DFT results

With r2SCAN+U, we obtain for MnMoO₄ (manganese molybdate) (I4₁md) a maximum atomic magnetic moment μ_max of 3.48 μ_B, a magnetisation μ_0M of 0.90 T, a magnitude of the spin polarisation of the Fermi-level density of states of 100 % and an E(lowest non-FM order) − E(FM) of 24 meV per magnetic atom.
With r2SCAN+U, we obtain for nickel gallium oxide (NiGaO₃) (Pnma) (remark: the magnetic order is undecided) a maximum atomic magnetic moment μ_max of 1.70 μ_B, a magnetisation μ_0M of 0.08 T, a magnitude of the spin polarisation of the Fermi-level density of states of 100 % and an E(lowest non-FM order) − E(FM) of -8 meV per magnetic atom.
Calculations on Fe8O9(OH)6 (C2) with r2SCAN+U+rVV10 yield a volume of 9.0 Å³ per atom.
In experiments on MnCl2 (R-3m), the bulk modulus is 17.8 GPa. With r2SCAN+U+rVV10, we obtain for scacchite (manganese chloride) a B_0 of 25 GPa.
Calculations on TaSn intermetallic (Imm2) with r²SCAN yield a total magnetic moment per atom of 0.00 μB per atom.
With r2SCAN+rVV10, we obtain for copper nickel sulfide (Cu₂Ni₃S₄) (P321) a maximum atomic magnetic moment μ_max of 1.21 μ_B.
Calculations on magnesium chromium titanium nitride (Mg₃CrTi₂N₆) (P2/c) (double counting: fixed, bands: r2scan, kelvin: 600) with r2SCAN+DMFT at 600 K with a fixed double counting, paramagnetic yield an E_g (DMFT, paramagnetic) of 0.0 eV, a largest long-lived local moment along one axis in paramagnetic DMFT of 1.54 μ_B and a largest equal-time local moment ⟨m_z²⟩^(1/2) from dynamical mean-field theory (DMFT) of 2.32 μ_B.
Experiment gives La2S3 (phase not stated) a density of 4.93 g/cm³ and a cohesive energy of 6.04 eV per atom (heats of formation). Calculations on La₂S₃ (lanthanum sesquisulfide) (P4̄m2) with r2SCAN+rVV10 yield a density of 4.77 g/cm3 and a cohesive energy (E_coh) of 6.01 eV atom⁻¹.